We ran r2SCAN molecular dynamics on a PKA on the Ga sublattice of gallium nitride (GaN) [P6<sub>3</sub>mc, No. 186] (wurtzite, coordinated by 4 N, 192-atom supercell at 0 K, recoil direction about 3° from [000-1] and 69° from the direction to a bonded neighbor, impact parameter 0.2 Å with the N atom 3.2 Å ahead) (remark: not checked against measurements; an atom ends near the limit at which its site counts as vacant) and found that its threshold displacement energy (for a Frenkel pair, not necessarily of the struck atom) is 49.1 eV. We ran r2SCAN molecular dynamics on a PKA on the P sublattice of gallium phosphide (GaP) [F-43m, No. 216] (T = 0 K, N = 144 atoms, CN = 4 (Ga), PKA direction [0.75 0.4 1], 54° off the PKA→Ga bond vector, impact parameter b = 1.3 Å to P 3.6 Å ahead) (remark: not checked against measurements; the damage lies in a narrow window, as a stronger kick left none) and found that its threshold displacement energy (for any lasting damage) is 13.7 eV and its threshold displacement energy (for a Frenkel pair, not necessarily of the struck atom) is 18.0 eV.